Simulation summary

MS0 gives ZnSc2SnN4 (space group I-4) (on the lattice of ZnAl2SnN4) a calculated lowest direct band-gap energy E$_{dir}$ of 3.386 eV.

PBEsol gives Mg2GeS4 (space group I-42m) a calculated lowest direct band-gap energy E$_{dir}$ of 3.002 eV.

optB88-vdW gives MgIr2Sn2 (space group P-3m1) an electronic DOS in a window of about ±0.2 eV centered on the Fermi energy of 0.408 states/eV per atom.

AM05 gives CoFe$_2$Ge (space group F-43m) an average volume per atom of 11.1 Å^3/atom.